First-principles data

Q: What does r2SCAN+rVV10 give for initially bare CoSi2(111), ending in a Si-Co-Si trilayer, after adsorbing 16.4 Cl per nm² (1.10 nm² cell) (remark: a rebuilt layer, which a real surface needn't reach; from a provisional projection; r2SCAN+rVV10's magnetism here may be an artefact)?
A: The mean Cl-Si ICOHP (added Cl bonded to 1 Si) is -7.16 eV and the mean Cl-Si bond order ICOBI (added Cl bonded to 1 Si) is 0.87.

Task: estimate the r2SCAN+rVV10 result for Si(111)-(2×2) adatom/rest-atom model + 7.8 HCl/nm² (adsorbed on the bare surface) (cell area 1.53 nm²) (remark: a rebuilt layer, which a real surface needn't reach; from a provisional projection).
Answer: mean Cl-Si ICOHP (added Cl bonded to 1 Si) -7.21 eV and mean Cl-Si bond order ICOBI (added Cl bonded to 1 Si) 0.89